| compound | system | method | result |
|---|---|---|---|
| reaction intermediate for cleavage of the Al–N bond in AlCl2(H2O)-NH2 (AlN cluster model) by HBr in aqueous solution | 3 further explicit waters, etchant at 1 mol/L, its parts already together, a path on which the metal first binds the new group; at this point: with the bond whole and a new group other than water on the metal | B3LYP-D4/C-PCM | aluminum–nitrogen separation along the bond to the leaving group 2.005 angstrom; interatomic distance between Al and Br in the new bond 2.635 angstrom; new bond–leaving group bond angle 88 ° |
| intermediate in the aqueous cleavage of the Al-N bond of AlCl2(H2O)-NHAl(OH)2(H2O) (a cluster model of AlN) by HF with H3O⁺ | 3 further explicit waters, etchant at 1 mol/L, its parts already together, a path on which the metal first binds the new group; at this point: with the bond whole and a new group other than water on the metal | B3LYP-D4/C-PCM | aluminum–nitrogen separation along the bond to the leaving group 1.966 angstrom; interatomic distance between Al and F in the new bond 1.798 angstrom; new bond–leaving group bond angle 97 ° |